Computed values

Within r2SCAN+rVV10, AlGaMgO4 (Imma) is found to have a ΔE$_f$ of -2.86 eV per atom.
BiSb$_3$S$_3$Te$_3$ (#8) was studied in LDA, where its m$_h$* (harmonic average over directions) equals 0.287 mₑ.